HSE06 ΔSCF on r2SCAN geometries predicts that a vacancy of Se next to interstitial H in 2H-WSe2 (space group P63/mmc) (2H polytype, at the measured lattice, charge +1, atom: W with 1 H at 2.05 Å and 5 Se at 2.51 to 2.53 Å, 2.0 Å from the defect) (remark: such values missed their lab check, which had only other elements) has a W 4f BE shift vs. pristine crystal of 0.64 eV.
HSE06 ΔSCF on r2SCAN geometries gives the (V_S + Cl_S) complex in 2H-tungsten disulfide (space group P6₃/mmc) (2H polytype, at the measured lattice, charge +1, atom: W with 4 S at 2.39 Å and 1 Cl at 2.43 Å, 2.4 Å from the defect) (remark: such values missed their lab check, which had only other elements) a W 4f BE shift vs. pristine crystal of 0.66 eV.
r2SCAN ΔSCF gives a W atom (bonded to 1 H at 2.02 Å, 1 O at 2.05 Å and 8 W at 2.62 to 3.43 Å; bonded to the added H; in the electrode's outer plane that the polarization points towards) at H on O's site (1.1 Å outside the electrode's outer plane that the polarization points towards) in a stack of W(001)/o-Hf₀.₅Zr₀.₅O₂/W(001) capacitor with an excess of 6.0 O/nm² (remark: atoms' shifts narrowly missed their lab check; one small model of the interface; the stack has a lower, rebuilt form; includes a wider rearrangement of the stack) a W 4f chemical shift relative to the same atom in the absence of the defect of -0.39 eV.
r2SCAN ΔSCF predicts that the (Zn_Ga + W_In) complex in IGZO (space group P2/m) (Ga and Zn ordered in rows, charge +2, on the In site with 6 O at 2.15 to 2.21 Å, atom: W with 6 O at 1.84 to 2.07 Å, part of the defect) (remark: such values missed their lab check, which had only other elements; less sure, as charge may have moved towards the hole) has a W 4f core-level binding energy shift relative to substitutional W on the Ga site in charge state +3 of -0.73 eV and a core-hole screening contribution to the W 4f binding-energy shift with respect to substitutional W_Ga with charge +3 of -0.19 eV.